## molybdenum dinitride (space group P63/mmc), -2.4% uniaxial strain along [11-20]
r2SCAN+rVV10 results
strain energy: 8.715 meV per atom
uniaxial stress (tension positive): -12.29 GPa

## BiLiCl6 (space group P312)
HSE06 results
C33: 30.90 GPa
C44: 0.92 GPa
ν_VRH: 0.371
longitudinal sound velocity v_l (polycrystalline): 2.275 km s⁻¹
transverse wave speed c_T in a polycrystalline solid: 1.031 km s⁻¹
θ_D from elastic constants: 116.4 K

## zirconium trialuminide (space group P4/mmm), on the lattice of Mg3Zr
r2SCAN+rVV10 results
density of states within about 0.2 eV of the Fermi energy: 0.739 states/eV per atom
Fermi velocity averaged over the Fermi surface: 4.538 10⁵ m/s

## ScRbPH (space group P63mc)
HSE06 results
computed band-gap energy: 2.90 eV